Simulation summary

## V2O5 (Pbcm)
derived from perturbation theory for the dielectric response (r²SCAN) results
largest principal Born effective charge of V: 8.28 e
greatest of the three principal refractive indices: 3.08